First-principles data

Crystal, Space group, Method, Result, experiment
RbLiHgF4, "P21/m, no. 11", r²SCAN, electron effective mass mn* (density of states) 0.69 m_e; 300 K effective density of conduction-band states NC 1.4e+19 per cm³; energy difference between the first and second conduction bands 2.17 eV; effective mass (holes) 34 m_e; density of states effective mass of holes 40 m_e; effective density of states for holes at T = 300 K 6.3e+21 per cm³, -
La2Pt6SiB, I4mm, r²SCAN, 5d-projected electron count per La site in the occupied bands 2.0; barycentre of the filled part of the La 5d band referenced to the Fermi energy -3.82 eV; 4f-projected electron count per La site in the occupied bands 0.2; barycentre of the filled part of the La 4f band referenced to the Fermi energy -2.88 eV; 5d-projected electron count per Pt site in the occupied bands 8.9; barycentre of the filled part of the Pt 5d band referenced to the Fermi energy -3.96 eV, -
Zr3WN6, "Cmc21, no. 36", r²SCAN, "pressure coefficient of the band gap dE_g/dP -13.5 meV/GPa; theoretical volumetric deformation potential of the energy gap 2.50 eV; theoretical direct band gap deformation potential ∂Eg,dir/∂ln V 3.15 eV; inverse volume compressibility 186 GPa", -
Sc11Co4Ga9, "Cmmm, no. 65", r²SCAN, largest spin magnetic moment in an atom-centered sphere 0.79 Bohr magnetons; energy of the lowest competing magnetic order relative to the lowest altermagnetic order -3.1 meV per magnetic atom, -
MgAg7Zn4, P-1, r²SCAN, DOS at the Fermi level 0.24 per eV per atom, -
Mn2PdCl8, "C2/m, no. 12", r2SCAN+U+rVV10, heat of formation -1.0 eV atom⁻¹, -
Tl5Te2Br, I4/mcm, r2SCAN+rVV10, energy above the hull (EAH) 0.0 meV/atom; E_coh 2.79 eV atom⁻¹; volumetric mass density 8.59 g/cc; E_form (SOC) -0.438 eV atom⁻¹, "formation enthalpy = -344.5 kJ/mol, or -0.4463 eV/atom (298 K, EMF)"
C14H12CuN2O8S2, P-1, r2SCAN+rVV10, electron effective mass mn* (density of states) 14 m_e; 300 K effective density of conduction-band states NC 1.3e+21 per cm³; energy separation to the next conduction band of the same spin 1.38 eV; energy separation to the opposite-spin conduction band minimum 1.40 eV; effective mass (holes) 12 m_e; density of states effective mass of holes 5.5 m_e, -
SrPt2SnSb, P21/m, r²SCAN, absorption cross section per unit volume of a small sphere in water from 400 to 700 nm 27 μm²/μm³; absorption cross section per unit volume of a small sphere in water from 700 to 1350 nm 6.4 μm²/μm³, -
Tb3Os, Pnma, r²SCAN, absorption cross section per unit volume of a small sphere in water from 400 to 700 nm 13 μm²/μm³; absorption cross section per unit volume of a small sphere in water from 700 to 1350 nm 5.6 μm²/μm³, -
Ra2PbThO6, R-3, r2SCAN shifted to the HSE06 gap, long-wavelength refractive index 2.06; ion-clamped dielectric constant 4.25; refractive index at 589 nm 2.12; zero-frequency electronic birefringence Δn(0) 0.012; birefringence (λ = 589 nm) 0.012; Abbe number 26, -
Na2PbVCl8, "P2/m, no. 10", r2SCAN+U+rVV10, electron band mass 0.60 m_e, -
Y3AuIn2, "P4/mmm, no. 123", r²SCAN, bare intraband plasma frequency ħω_p 3.89 eV; lowest of the three principal unscreened plasma energies 3.84 eV; lowest bulk plasmon energy 12.11 eV; quasi-static Q_LSPR (−ε1/ε2) at 633 nm 0.09; αs (opaque sample) 43 %; daylight transmittance of a 10 nm film 23 %, -
Na2MnSiO4(CO3), "P21/m, no. 11", r2SCAN+U, average Na Bader charge 0.90 e; average Mn Bader charge 2.05 e; average Si Bader charge 3.31 e; average C Bader charge 2.39 e; average O Bader charge -1.36 e, -
barium monoferrite, "Cmc21, no. 36", r2SCAN+U, G 32.3 GPa; tensile modulus 84.5 GPa; Poisson's ratio 0.31; volumetric mass density 4.77 g/cc; inverse volume compressibility 71.5 GPa; A^U 0.14, "density = 4.806 g/cm³ (orthorhombic, X-ray density, XRD Rietveld refinement)"
Ca3Cu2In4, "C2/m, no. 12", r²SCAN, DOS at the Fermi level 0.40 per eV per atom, -
Sr2Cu3AuGa4, "P-4m2, no. 115", r²SCAN, "ε″ (interband, 0.5 eV) 91; ε″ (interband, 0.75 eV) 43; ε″ (interband, 1 eV) 32; ε″ (interband, 1.25 eV) 24; ε″ (interband, 1.5 eV) 22; ε″ (interband, 2 eV) 12", -
NaCl-type barium monoxide, -, r2SCAN+rVV10 shifted to the HSE06 gap, "E_onset (direct absorption, α = 10/μm) 5.11 eV; direct contribution to the absorption coefficient at 589 nm 0.00 per μm; ideal solar cell efficiency for a 0.5 μm thick absorber with direct absorption only 1.0 %", -
Cs4FeSbCl12, "P4/mmm, no. 123", r2SCAN+U+rVV10, heat of formation -1.6 eV atom⁻¹, -
Y3Pd4Ge4, "Immm, no. 71", r²SCAN, hyperbolic spectral bandwidth Δ(ħω) 0.00 eV; mean imaginary dielectric constant ε₂ due to interband transitions at wavelengths of 800 to 2500 nm 31, -
Y6As2Te3S, "C2/m, no. 12", r2SCAN+rVV10, barycentre of the filled part of the Te 5s band referenced to the Fermi energy -12.52 eV; 5p-projected electron count per Te site in the occupied bands 4.6; barycentre of the filled part of the Te 5p band referenced to the Fermi energy -4.13 eV; 3p-projected electron count per S site in the occupied bands 4.6; barycentre of the filled part of the S 3p band referenced to the Fermi energy -5.59 eV, -
Sr2Rh4InBi3, "P-4m2, no. 115", r²SCAN, Sr 4d PDOS at EF (states/eV/Sr atom) 0.47; Rh 4d PDOS at EF (states/eV/Rh atom) 0.74; In 5s PDOS at EF (states/eV/In atom) 0.063; In 5p PDOS at EF (states/eV/In atom) 0.57; Bi 6s PDOS at EF (states/eV/Bi atom) 0.040; Bi 6p PDOS at EF (states/eV/Bi atom) 0.48, -
SrLaPt2Ge4, Amm2, r²SCAN, 5d-projected electron count per La site in the occupied bands 2.1; barycentre of the filled part of the La 5d band referenced to the Fermi energy -2.63 eV; 4f-projected electron count per La site in the occupied bands 0.2; barycentre of the filled part of the La 4f band referenced to the Fermi energy -1.87 eV; 5d-projected electron count per Pt site in the occupied bands 9.0; barycentre of the filled part of the Pt 5d band referenced to the Fermi energy -4.05 eV, -
CsAlCl4, Pnma, r2SCAN with spin–orbit coupling, valence-band spin-splitting energy 0.00 meV; valence-band linear Rashba/Dresselhaus spin-splitting coefficient 0.00 eV Å; spin-splitting energy ΔE (CB) 0.00 meV; coefficient α of the linear-in-k spin splitting in the conduction band 0.00 eV Å, -
Bi2Pd(SeO3)4, "P21/c, no. 14", r²SCAN, effective hole mass along a direction tilted 2° from the c axis 7.2 m_e; hole effective mass along the b axis 12 m_e, -
HgTe, Pnma, r2SCAN+rVV10 shifted to the HSE06 gap, "long-wavelength refractive index 3.45; ion-clamped dielectric constant 11.9; refractive index at 589 nm 4.16; zero-frequency electronic birefringence Δn(0) 0.713; birefringence (λ = 589 nm) 0.617; E_onset (direct absorption, α = 1/μm) 1.00 eV", "HgTe (F-43m): refractive index = 3.7; HgTe (phase not stated): electronic permittivity = 14 (1.4e+18 carriers per cm³, 296 K, n-type, background value at plasma edge, in 22.4 kG field, infrared magnetoplasma reflection)"
TiZn, "Pmma, no. 51", r²SCAN, ⟨V_Bader⟩(Ti) 12.5 Å³; ⟨V_Bader⟩(Zn) 18.5 Å³, -
C20H36Cl2CuN12O8, P-1, r2SCAN+rVV10, energy above the hull (EAH) 393 meV/atom; E_coh 4.27 eV atom⁻¹; volumetric mass density 1.67 g/cc, -
La2Ni2InAl, "Cm, no. 8", r²SCAN, DOS at the Fermi level 0.49 per eV per atom, -
CsFePO4·6H2O, "Imm2, no. 44", r2SCAN+U, electron band mass 0.51 m_e, -
RbNaLaBr5, "C2/c, no. 15", HSE, theoretical electronic band gap 5.3 eV, -
V3SI3Br4, "Cm, no. 8", r2SCAN+U+rVV10, effective hole mass in the layer plane 1.6 m_e; density of states effective mass of holes 2.4 m_e; effective density of states for holes at T = 300 K 9.6e+19 per cm³; VB1–VB2 splitting in the spin channel of the VBM 0.00 eV; energy distance to the opposite-spin VBM 0.12 eV, -